formula	symmetry	system	method	remark	result	observed
BrCa2Cl5Rb2	Cmmm	in the Cs2Ca2Cl5Br lattice	PBEsol	-	mean distance to the nearest neighbour 2.872 Å; mean distance from the Rb site to its 12 nearest neighbours 3.825 Å	-
GeSi2Sn	Cm	(001) biaxial strain, ε = +0.5%	PBEsol	-	lattice constant a 21.28 Å; lattice constant b 4.070 Å; lattice constant c 6.683 Å; density 4.260 g/cm³; mean distance to the nearest neighbour 2.439 Å; shortest distance from Ge to its first shell of neighbours 2.382 Å	-
GeSi3	P2/m	-	r2SCAN	-	bulk modulus 91 GPa	-
chromium dioxide	Pnma	ferromagnetic (010) planes stacked antiferromagnetically	PBEsol	-	net magnetic moment 0.00 μB/atom	CrO2 (P42/mnm): saturation moment per atom 0.67 μB (approximate)
HZO	Cmmm	at 12 GPa	PBEsol	-	lattice constant a 6.694 Å; lattice constant b 6.704 Å; lattice constant c 3.189 Å; density 7.744 g/cm³; mean distance to the nearest neighbour 2.043 Å; shortest distance from O to its first shell of neighbours 2.032 Å	-
GaLiSSe	I2_12_12_1	-	PBE	without LO-TO splitting	highest zone-center phonon frequency 350 cm-1	-
Pb2FeTaO6	Fm-3m	at 4 GPa	PBE	doubtful: so small a gap may close between the k-points	calculated band gap 0.04 eV	-
BrCl2Na3	I4/mmm	+3% biaxial strain in (110), no Poisson relaxation	HSE06@PBE	-	calculated band gap 5.66 eV	-